Computed values

| Crystal | Space group | Case | Method | Remark | Result |
|---|---|---|---|---|---|
| InGa3Se3S | P3m1 | - | LDA | - | directionally averaged hole effective mass (harmonic mean) 0.174 mₑ |
| O10Ta3V | Pm, no. 6 | - | LAK | - | directionally averaged hole effective mass (harmonic mean) 3.042 mₑ |
| InAlN2 | P-6m2 | at 4 GPa | GGA-PBE | - | directionally averaged hole effective mass (harmonic mean) 0.604 mₑ |
| Cd2MgO6Zn3 | C222, no. 21 | +0.5% biaxial strain in the (010) plane | GGA-PBE | - | directionally averaged hole effective mass (harmonic mean) 0.372 mₑ; strain-induced change in total energy 0.152 meV/atom; avg. in-plane stress (+ = tension) 0.389 GPa |
| In4S3Se | P3m1, no. 156 | - | PBEsol+D3(BJ) | - | directionally averaged hole effective mass (harmonic mean) 0.191 mₑ |
| CaSrSn2O6 | P4/mmm | - | LDA | doubtful | directionally averaged hole effective mass (harmonic mean) 1.000 mₑ |
| HfGeSi2O8 | P3m1 | at 4.5 GPa | GLLB-SC | - | directionally averaged hole effective mass (harmonic mean) 1.954 mₑ |
| chalcopyrite InLiTe2 | I-42d, no. 122 | - | r²SCAN | - | directionally averaged hole effective mass (harmonic mean) 0.389 mₑ; VRH shear modulus G 11.80 GPa; VRH Young's modulus 30.75 GPa; second-order elastic constant C11 34.67 GPa; second-order elastic constant C12 19.08 GPa |
| Sc4N3F3 | C2 | -1% uniaxial strain along [100] | GGA-PBEsol | - | directionally averaged hole effective mass (harmonic mean) 2.715 mₑ; strain-induced change in total energy 0.347 meV/atom; uniaxial stress (tension positive) -0.842 GPa |
| NbS2Cl2 | C2/m | -3.6% uniaxial strain along [001], other dimensions held | PBE+D3(BJ) | - | directionally averaged hole effective mass (harmonic mean) 1.919 mₑ; strain-induced change in total energy 3.373 meV/atom; uniaxial stress (tension positive) -1.265 GPa |
| GeO8Si3 | Immm, no. 71 | +1.5% biaxial strain in the (010) plane | GGA-PBEsol | - | directionally averaged hole effective mass (harmonic mean) 1.252 mₑ; strain-induced change in total energy 8.284 meV/atom; avg. in-plane stress (+ = tension) 10.45 GPa |
| N11Si6Y3 | P4bm, no. 100 | -1.5% biaxial strain in the (001) plane | GFN1-xTB (tight binding) | doubtful | directionally averaged hole effective mass (harmonic mean) 5.725 mₑ |